With PBEsol+DMFT at 600 K, paramagnetic, we obtain for FeLi₂O₃ in No. 144 (double counting: following, kelvin: 600) a DMFT band gap in the paramagnetic phase of 0.5 eV, a maximum persistent local moment μ_loc (one Cartesian component, paramagnetic DMFT) of 3.8 μB and a largest instantaneous local magnetic moment along one axis from DMFT of 3.96 μB.